First-principles data

Within hybrid DFT (HSE06), PbCdCs2O4 (#1) (remark: doubtful: it includes the strain energy of another functional's geometry) is found to have an energy relative to the ordered P2/m structure of 7.692 meV per atom. Sn2PbCaTe4 (#74) (Imma order with 62% unlike pairs) was studied in HSE03 (remark: doubtful: it includes the strain energy of another functional's geometry), where its energy relative to the ordered P2/m structure equals 1.996 meV per atom. AlSc3N4 (#12) was studied in SevenNet-0 (machine-learned potential), where its energy relative to the ordered P2/m structure equals -19.77 meV per atom. Within AM05, Sc4AsTeSeS (Imma) (Imma order with 100% unlike pairs) (remark: doubtful: it includes the strain energy of another functional's geometry) is found to have an energy relative to the ordered P2/m structure of 5.664 meV per atom. Rb4AuI2Cl (Cmmm) was studied in DFT (PBEsol), where its energy relative to the ordered P2/m structure equals 15.27 meV per atom. Ga2SeS (#160) (R3m order with 50% unlike pairs) was studied in MS-B86bl (remark: doubtful: it includes the strain energy of another functional's geometry), where its energy relative to the ordered P2/m structure equals -0.224 meV per atom. Within PET-OMat-S (machine-learned potential), Sc4PSeS2 (#74) (Imma order with 46% unlike pairs) is found to have an energy relative to the ordered P2/m structure of 0.864 meV per atom. Bi2NaLiTe4 (#74) (Imma order with 46% unlike pairs) was studied in SevenNet-l3i5 (machine-learned potential), where its energy relative to the ordered P2/m structure equals -0.018 meV per atom. CaSrBa2S4 (#74) was studied in hybrid DFT (HSE06), where its energy relative to the ordered P2/m structure equals 0.092 meV per atom. Within r2SCAN+D3(BJ), YLiI4 (#11) is found to have an energy relative to the ordered P2/m structure of 78.05 meV per atom. Pt2SnZrSe8 (#1) was studied in DFT-LDA (remark: doubtful: it includes the strain energy of another functional's geometry), where its energy relative to the ordered P2/m structure equals -19.57 meV per atom. Within PBEsol+D3(BJ), PbCdLi2O4 (#74) (Imma order with 62% unlike pairs) (remark: doubtful: it includes the strain energy of another functional's geometry) is found to have an energy relative to the ordered P2/m structure of 94.24 meV per atom. La4GePTe2 (#74) (Imma order with 46% unlike pairs) was studied in SOGGA (remark: doubtful: it includes the strain energy of another functional's geometry), where its energy relative to the ordered P2/m structure equals 1.648 meV per atom. HgSn2PbSe4 (#74) (Imma order with 46% unlike pairs) was studied in HSEsol (remark: doubtful: it includes the strain energy of another functional's geometry), where its energy relative to the ordered P2/m structure equals -0.083 meV per atom. Within hybrid DFT (HSE06), Sr4As2ClBr (#1) is found to have an energy relative to the ordered P2/m structure of -0.449 meV per atom. SrMgSn2Se4 (Imma) (Imma order with 46% unlike pairs) was studied in DFT (r2SCAN), where its energy relative to the ordered P2/m structure equals 0.243 meV per atom. Within hybrid DFT (HSE06), Sn2CdPbSe4 (#65) (remark: doubtful: it includes the strain energy of another functional's geometry) is found to have an energy relative to the ordered P2/m structure of -17.72 meV per atom. BaSrCdLaTe4 (Imma) (Imma order with 50% unlike pairs) was studied in DFT (r2SCAN), where its energy relative to the ordered P2/m structure equals 1.221 meV per atom. Within TM, InLaCa2S4 (#74) (Imma order with 62% unlike pairs) (remark: doubtful: it includes the strain energy of another functional's geometry) is found to have an energy relative to the ordered P2/m structure of 8.537 meV per atom. Within PET-OMAD-S (machine-learned potential), NbZr2ScC4 (#65) is found to have an energy relative to the ordered P2/m structure of -7.095 meV per atom. Within DFT-LDA, Y4AsSb2Se (#74) (Imma order with 46% unlike pairs) (remark: doubtful: it includes the strain energy of another functional's geometry) is found to have an energy relative to the ordered P2/m structure of -0.117 meV per atom. ZrHfB (#12) was studied in vdW-DF3-opt1 (remark: doubtful: it includes the strain energy of another functional's geometry), where its energy relative to the ordered P2/m structure equals -1.623 meV per atom. Within optB88-vdW, AlSnGaNi2 (#11) (remark: doubtful: it includes the strain energy of another functional's geometry) is found to have an energy relative to the ordered P2/m structure of 1.986 meV per atom. Within hybrid DFT (HSE06), SnCaSrGeSe4 (#1) is found to have an energy relative to the ordered P2/m structure of -30.14 meV per atom. Within optB86b-vdW, Y2LaCaTe4 (#74) (Imma order with 62% unlike pairs) (remark: doubtful: it includes the strain energy of another functional's geometry) is found to have an energy relative to the ordered P2/m structure of 19.07 meV per atom. Within CAM-B3LYP, Sr4PSbICl (P1) (remark: doubtful: it includes the strain energy of another functional's geometry) is found to have an energy relative to the ordered P2/m structure of 84.70 meV per atom. Within hybrid DFT (HSE06), YCd2SrTe4 (#74) (Imma order with 46% unlike pairs) (remark: doubtful: it includes the strain energy of another functional's geometry) is found to have an energy relative to the ordered P2/m structure of -0.152 meV per atom. Sc5Ga3N8 (C222) was studied in mBEEF (remark: doubtful: it includes the strain energy of another functional's geometry), where its energy relative to the ordered P2/m structure equals 9.384 meV per atom. ScYLi2Te4 (#74) was studied in BLYP (remark: doubtful: it includes the strain energy of another functional's geometry), where its energy relative to the ordered P2/m structure equals -0.054 meV per atom. Within r2SCAN+SOC, SnAu4GeSb2 (#74) (Imma order with 62% unlike pairs) (remark: doubtful: it includes the strain energy of another functional's geometry) is found to have an energy relative to the ordered P2/m structure of 0.216 meV per atom. SbTeSe4 (#5) was studied in PET-MAD-S 1.6 (machine-learned potential) (remark: doubtful: it includes the strain energy of another functional's geometry), where its energy relative to the ordered P2/m structure equals 0.123 meV per atom. Within hybrid DFT (HSE06), PbSn2HgTe4 (Imma) (Imma order with 62% unlike pairs) (remark: doubtful: it includes the strain energy of another functional's geometry) is found to have an energy relative to the ordered P2/m structure of 1.372 meV per atom.